Calculated properties

With ωB97X-D3(BJ), we obtain for gaseous Co(SiH3)(CO)4⁺ (doublet, cation of: tetracarbonyl(silyl)cobalt) a θ_max(C–Co–Si) of 173 degrees.